Simulation summary

monoclinic BiSe2 (bismuth selenide) (C2/m, No. 12) | r²SCAN+rVV10 | ΔEf -0.35 eV/atom
hexagonal Sr2HfS3 (strontium hafnium sulfide) (P63/mmc, No. 194) | HSE06 | calculated minimum direct energy gap 0.71 eV
Sr5GeAs2 (I-4) | r2SCAN | ΔEf -1.01 eV/atom
hexagonal NiRh2Sb3 (nickel rhodium antimonide) (P63/mcm, No. 193) | r²SCAN+rVV10 | total magnetic moment per atom 0.00 μB/atom
SrNi5 (Cmcm) | r2SCAN | bulk modulus K 104 GPa
tetragonal CuMgO2 (copper magnesium oxide) (I41/amd, No. 141) | r2SCAN | total magnetic moment per atom 0.00 μB/atom
monoclinic CaPbBi2O8 (calcium lead bismuth oxide) (P2, No. 3) | HSE06 | calculated E_gap 1.26 eV
triclinic Cu3AgPO2 (P1, No. 1) | r²SCAN+rVV10 | mass density 6.64 g/cm³ | E_hull (compound itself excluded from the hull) 88 meV/atom | cohesive energy (E_coh) 4.33 eV/atom | DOS at the Fermi level 0.18 per eV per atom
tetragonal LiMnFeIrPt2 (P4/mmm, No. 123) | r2SCAN | average volume per atom 13.9 Å³/atom
WRe4OsC3 (Cmc21) | the RPA on the bulk modulus (on r²SCAN's orbitals) | RPA bulk modulus 402 GPa
tetragonal Mn4Ni2Pt2B (manganese nickel platinum boride) (P4/mmm, No. 123) | r2SCAN | total magnetic moment per atom 1.89 μB/atom
orthorhombic Nb2Rh2B3 (niobium rhodium boride) (Pmm2, No. 25) | r2SCAN | calculated E_gap 0.00 eV
tetragonal intermetallic Co8Sn (I4/mmm, No. 139) | PBEsol | mass density 9.64 g/cm³ | E_hull (compound itself excluded from the hull) 67 meV/atom | DOS at the Fermi level 1.02 per eV per atom
orthorhombic NaFe4In2SbO12 (Pmna, No. 53) | r²SCAN+U | total magnetic moment per atom 0.00 μB/atom
orthorhombic Co2FeGe (cobalt iron germanide) (Cmcm, No. 63) | r2SCAN | modulus of rigidity (G) 96 GPa | Young modulus 247 GPa
trigonal intermetallic ScRhCu2 (P3, No. 143) | r2SCAN | calculated E_gap 0.00 eV
CdZnTe2 (I-42d) | r2SCAN | bulk modulus K 45 GPa
monoclinic CrP2N5 (C2/m, No. 12) | r²SCAN+rVV10 | average volume per atom 12.1 Å³/atom
Hg3Cd4Te6I2 (Cm), (110) surface | r2SCAN | surface energy σ 0.17 J/m²
monoclinic ZnAl3O5 (zinc aluminum oxide) (C2/m, No. 12) | r2SCAN | ΔEf -2.75 eV/atom
Ta3O4N (P63/m) | r2SCAN | mass density 10.86 g/cm³ | E_hull (compound itself excluded from the hull) 47 meV/atom | cohesive energy (E_coh) 7.48 eV/atom | DOS at the Fermi level 0.01 per eV per atom
orthorhombic NaCaBiO4 (sodium calcium bismuth oxide) (Pnma, No. 62) | HSE06 | calculated minimum direct energy gap 2.84 eV | calculated Eg^SOC 2.88 eV | mass density 5.90 g/cm³ | E_hull (compound itself excluded from the hull) -32 meV/atom
tetragonal ordered CuTe0.2S0.8 (I-4m2, No. 119) | r²SCAN+rVV10 | average volume per atom 18.3 Å³/atom
Cu4Bi2O (I4/mmm) | r²SCAN+rVV10 | calculated E_gap 0.00 eV